Calculated properties

Within PBE+D3(BJ), a chlorine-on-tellurium substitution (ClTe) in WTiS2Te2 [No. 187] (25% Cl substitution) is found to have a unit-cell edge length a of 3.252 Å, a c-axis lattice parameter of 13.07 Å, a ⟨d⟩ from the doped site to its 3 NNs of 2.459 Å and a ΔV/V (per-atom volumes) of -2.572 %.

Within GGA-PBE, NbSiC2 [No. 186] is found to have a unit-cell edge length a of 3.207 Å and a c-axis lattice parameter of 11.14 Å.